crystal, symmetry, theory, atomic volume [A^3/atom]
ordered Sn0.25Si0.25Ge0.5, "P31m, No. 157", PET-OMat-S (machine-learned potential), 26